Simulation summary

orthorhombic As$_{2}$N$_{2}$OSTh$_{4}$ (space group C222, #21) by DFT-r2SCAN -> hole effective mass (harmonic mean over directions) 0.331 m0, median photon energy of the optical transitions 3.607 eV
lanthanum zirconate pyrochlore by DFT-r2SCAN (remark: doubtful) -> hole effective mass (harmonic mean over directions) 0.829 m0